First-principles data

compound  symmetry  functional  result
MgGeAs2  I-42d  r2SCAN+rVV10  maximum directional lattice thermal conductivity at room temperature from the Boltzmann transport equation with r2SCAN 15.93 W/(m·K)
InMg$_2$LiTe$_4$  I$\bar{4}$2m, no. 121  r2SCAN+rVV10  maximum directional lattice thermal conductivity at room temperature from the Boltzmann transport equation with r2SCAN 6.67 W/(m·K)
SnBeSb$_2$  I$\bar{4}$2d, no. 122  r2SCAN+rVV10  maximum directional lattice thermal conductivity at room temperature from the Boltzmann transport equation with r2SCAN 21.05 W/(m·K); increase in lattice thermal conductivity on isotopic purification at room temperature (dispersion-corrected r2SCAN) 2.77 %
Zn$_2$Na$_2$O$_3$  P2$_1$/c, no. 14  DFT-r2SCAN  maximum directional lattice thermal conductivity at room temperature from the Boltzmann transport equation with r2SCAN 2.60 W/(m·K)
Cu2CdGeTe4  I-42m  r2SCAN+rVV10  maximum directional lattice thermal conductivity at room temperature from the Boltzmann transport equation with r2SCAN 5.54 W/(m·K)
Ga$_3$CuP$_2$Se$_2$  P$\bar{4}$m2, no. 115  r2SCAN+rVV10  maximum directional lattice thermal conductivity at room temperature from the Boltzmann transport equation with r2SCAN 13.58 W/(m·K)
sulvanite-type copper vanadium telluride  P$\bar{4}$3m, no. 215  DFT-r2SCAN  maximum directional lattice thermal conductivity at room temperature from the Boltzmann transport equation with r2SCAN 6.33 W/(m·K)
AgCuCdSiTe4  I-4  DFT-r2SCAN  maximum directional lattice thermal conductivity at room temperature from the Boltzmann transport equation with r2SCAN 2.02 W/(m·K)